La2PtZnSi2 (P-6m2) | WC | average DOS within approximately ±0.2 eV of the Fermi level: 0.801 states/eV per atom
Ag3Si (Cmmm) | r2SCAN | average DOS within approximately ±0.2 eV of the Fermi level: 0.313 states/eV per atom | ħω_p (directional average): 7.779 eV | orientation-averaged ρλ product: 9.399 10⁻¹⁶ Ω m²
orthorhombic nickel germanide (Pnma), -1% strain applied along the [001] axis | r²SCAN+rVV10 | average DOS within approximately ±0.2 eV of the Fermi level: 0.284 states/eV per atom | energy relative to the unstrained structure: 0.517 meV/atom | uniaxial tensile stress (negative in compression): -1.253 GPa
TaZrCN (P6_3mc), constrained to the TaNbCN lattice | PBEsol | average DOS within approximately ±0.2 eV of the Fermi level: 0.243 states/eV per atom
Al5Ge3 (P1), constrained to the Si5Ge3 lattice | PBEsol | average DOS within approximately ±0.2 eV of the Fermi level: 0.480 states/eV per atom
InGa3AsSb3 (R3m), -4.5% biaxial strain in the (0001) plane | HSE06 | average DOS within approximately ±0.2 eV of the Fermi level: 0.032 states/eV per atom | energy relative to the unstrained structure: 46.89 meV/atom | mean in-plane stress (negative in compression): -6.185 GPa
AgHfPd (P4/nmm) | HSEsol | average DOS within approximately ±0.2 eV of the Fermi level: 0.337 states/eV per atom
Pt4Au (I4/m) | PBEsol | average DOS within approximately ±0.2 eV of the Fermi level: 1.452 states/eV per atom
V2B3 (Cmcm), +1% equibiaxial strain in (001) | r²SCAN+D3(BJ) | average DOS within approximately ±0.2 eV of the Fermi level: 0.379 states/eV per atom | energy relative to the unstrained structure: 3.584 meV/atom | mean in-plane stress (negative in compression): 6.868 GPa
cobalt disilicide (I4/mcm), under 6 GPa | SCAN+rVV10 | average DOS within approximately ±0.2 eV of the Fermi level: 0.303 states/eV per atom
Au3Al (P6_3/mmc) | MS0 | average DOS within approximately ±0.2 eV of the Fermi level: 0.295 states/eV per atom
PdPtGe (F-43m) | PBEsol | average DOS within approximately ±0.2 eV of the Fermi level: 0.497 states/eV per atom | average vF: 5.926 10⁵ m/s
Ti2RhC (P6_3/mmc), constrained to the V2RhC lattice | AM05 | average DOS within approximately ±0.2 eV of the Fermi level: 0.461 states/eV per atom
Al5P2As2Bi (R3m), -1.5% biaxial strain in the (0001) plane, other dimensions held | r2SCAN | average DOS within approximately ±0.2 eV of the Fermi level: 0.068 states/eV per atom | energy relative to the unstrained structure: 5.811 meV/atom | mean in-plane stress (negative in compression): -2.737 GPa
vanadium aluminum carbide MAX phase (P6_3/mmc), -3% strain applied along the [11-20] axis | PBEsol | average DOS within approximately ±0.2 eV of the Fermi level: 0.541 states/eV per atom | energy relative to the unstrained structure: 11.37 meV/atom | uniaxial tensile stress (negative in compression): -10.32 GPa
L12 Pt3Ag | WC (remark: doubtful) | average DOS within approximately ±0.2 eV of the Fermi level: 0.943 states/eV per atom
TiNbAlC (P-6m2) | HSE06 | average DOS within approximately ±0.2 eV of the Fermi level: 0.253 states/eV per atom
ZrRu2In (Fm-3m) | PBEsol | average DOS within approximately ±0.2 eV of the Fermi level: 1.058 states/eV per atom | average vF: 2.955 10⁵ m/s | modulus of rigidity (Hill average): 77.93 GPa | Young's modulus (Voigt–Reuss–Hill average): 206.4 GPa | second-order elastic constant C11: 277.4 GPa | second-order elastic constant C12: 155.1 GPa
ZrHf2Ru3 (P4/mmm) | HSE12s | average DOS within approximately ±0.2 eV of the Fermi level: 0.172 states/eV per atom
Lu2In (P6_3/mmc) | PBEsol+SOC | average DOS within approximately ±0.2 eV of the Fermi level: 1.150 states/eV per atom
TaPt (Cmcm) | HSE12s | average DOS within approximately ±0.2 eV of the Fermi level: 0.562 states/eV per atom | average vF: 4.208 10⁵ m/s
ordered Hf0.5Zr1.5P (I4mm) | r2SCAN | average DOS within approximately ±0.2 eV of the Fermi level: 0.531 states/eV per atom
Ti4WCu3 (P4/mmm), on the lattice of Ti4WZn3 | LDA (remark: doubtful: the smearing may have much effect on the result) | average DOS within approximately ±0.2 eV of the Fermi level: 1.321 states/eV per atom | spin polarization near the Fermi level: -0.11 % | largest local spin magnetic moment μ_spin: 0.312 μ_B
PtTe5 (P2/m), +1.12% shear strain between [010] and [100] | r2SCAN | average DOS within approximately ±0.2 eV of the Fermi level: 0.231 states/eV per atom | energy relative to the unstrained structure: 0.355 meV/atom | tangential stress: 0.351 GPa